When a (001)-oriented surface of Cu3 Zr4 (space group I4/mmm, No. 139) is calculated with r²SCAN, the adsorption energy of whole H2O in r2SCAN is -0.41 eV.